{"formula": "monoclinic MgNa4TeO6", "sg": "C2", "xc": "DFT-r2SCAN", "density of states effective mass for electrons [m₀]": 0.45, "effective density of states in the conduction band at room temperature [cm^-3]": 7.6e+18, "gap to the next-higher conduction band [eV]": 4.11, "effective mass of a hole (m*h) [m₀]": 17, "density of states effective mass of holes [m₀]": 22, "effective valence band density of states (300 K) [cm^-3]": 2.5e+21}
{"formula": "rhombohedral CaIn2P2 (calcium indium phosphide)", "sg": "R-3m", "xc": "r2SCAN+rVV10", "density of states effective mass for electrons [m₀]": 0.59, "effective density of states in the conduction band at room temperature [cm^-3]": 1.1e+19, "gap to the next-higher conduction band [eV]": 0.35, "effective mass of a hole (m*h) [m₀]": 0.22, "density of states effective mass of holes [m₀]": 0.40, "effective valence band density of states (300 K) [cm^-3]": 6.4e+18}
{"formula": "monoclinic C8H5MnO3", "sg": "P2_1/c", "xc": "r2SCAN+rVV10", "density of states effective mass for electrons [m₀]": 7.9, "effective density of states in the conduction band at room temperature [cm^-3]": 5.6e+20, "gap to the next-higher conduction band [eV]": 0.00, "effective mass of a hole (m*h) [m₀]": 19, "density of states effective mass of holes [m₀]": 14, "effective valence band density of states (300 K) [cm^-3]": 1.3e+21}
{"formula": "triclinic H2S·2HF", "sg": "P1", "xc": "r2SCAN+rVV10", "density of states effective mass for electrons [m₀]": 0.55, "effective density of states in the conduction band at room temperature [cm^-3]": 1e+19, "gap to the next-higher conduction band [eV]": 1.62, "effective mass of a hole (m*h) [m₀]": 2.5, "density of states effective mass of holes [m₀]": 3.2, "effective valence band density of states (300 K) [cm^-3]": 1.5e+20}